Task: estimate the RPBE result for a single Cu adatom at an A step (with a square microfacet), with In in every second site of its edge, of Cu(111) (remark: the adatom is metastable, as it's lower once it enters or rearranges the surface; the added element's arrangement is assumed).
Answer: ΔE(terrace → step foot) -0.531 eV

Q: What does DFT-PBEsol give for a single Rh adatom at an A step (with a square microfacet), with Si in every second site of its edge, of Rh(111) (remark: the adatom is metastable, as it's lower once it enters or rearranges the surface; the added element's arrangement is assumed)?
A: The ΔE(terrace → step foot) is -1.461 eV.

Task: estimate the DFT-PBEsol result for one adsorbed ruthenium atom at a step with a triangular microfacet (B type) on the (111) surface of platinum.
Answer: ΔE(terrace → step foot) -1.071 eV

Task: estimate the DFT-PBEsol result for a single Rh adatom at a close-packed step of Ir(100).
Answer: ΔE(terrace → step foot) -0.440 eV

Q: What does DFT-PBEsol give for a single Co adatom at a B step (with a triangular microfacet) of Al(111) (remark: the adatom is metastable, as it's lower once it enters or rearranges the surface)?
A: The ΔE(terrace → step foot) is -1.354 eV.

Task: estimate the RPBE result for Ta adatom at a close-packed Mo(110) step.
Answer: ΔE(terrace → step foot) -0.791 eV

Q: What does DFT-PBEsol give for a single Ru adatom at an Si-decorated B step of Ru(0001) (triangular microfacet, Si in every third edge site) (remark: functionals disagree on its spin; the added element's arrangement is assumed)?
A: The ΔE(terrace → step foot) is -0.505 eV.

Q: What does RPBE give for a single Ir adatom at a close-packed step of fcc Co(100) (remark: the adatom is metastable, as it's lower once it enters or rearranges the surface)?
A: The ΔE(terrace → step foot) is -0.272 eV.